| formula | space group | case | theory | remark | total effective activation energy along c for diffusion by vacancy pairs (divacancies) at 300 °C, formation plus migration [eV] | effective activation energy of Hf interstitial diffusion along the c axis at 300 °C (formation + migration) [eV] |
|---|---|---|---|---|---|---|
| Al$_{3}$Hf | #139 | 0.2 at.% excess Al, D022 structure | r2SCAN + dilute-defect thermodynamics | this method missed its lab check on diffusion in compounds; a lower path may exist | 5.21 | 6.45 |